formula, functional, result
2D heterostructure LaOCl/SbI3, r²SCAN+rVV10 with HSE06 band edges, electron barrier from SbI3 into LaOCl 1.87 eV
2D heterostructure MgI2/PtSTe, r²SCAN+rVV10 with HSE06 band edges, electron barrier from PtSTe into MgI2 1.18 eV
2D heterostructure BiOCl/PtSeTe, r²SCAN+rVV10 with HSE06 band edges, electron barrier from PtSeTe into BiOCl -0.937 eV
2D heterostructure BN/WTeSe, r²SCAN+rVV10 with HSE06 band edges, electron barrier from WTeSe into BN 2.83 eV
2D heterostructure ZrS3/PtTeSe, r²SCAN+rVV10 with HSE06 band edges, electron barrier from PtTeSe into ZrS3 -0.112 eV
2D heterostructure MoS2/WSi2N4, r²SCAN+rVV10 with HSE06 band edges, electron barrier from WSi2N4 into MoS2 -1.18 eV
2D heterostructure BiOCl/SnS2, r²SCAN+rVV10 with HSE06 band edges, electron barrier from SnS2 into BiOCl 0.248 eV
2D heterostructure HfSe3/MoS2, r²SCAN+rVV10 with HSE06 band edges, electron barrier from MoS2 into HfSe3 -0.501 eV
2D heterostructure PtTe2/WSeTe, r²SCAN+rVV10 with HSE06 band edges, electron barrier from WSeTe into PtTe2 -0.633 eV
CdCl2 on HfSSe, r²SCAN+rVV10 with HSE06 band edges, electron barrier from HfSSe into CdCl2 1.27 eV
WS2 on GeSe, r²SCAN+rVV10 with HSE06 band edges, electron barrier from GeSe into WS2 -0.599 eV
2D heterostructure GaS/SbI3, r²SCAN+rVV10 with HSE06 band edges, electron barrier from SbI3 into GaS 0.510 eV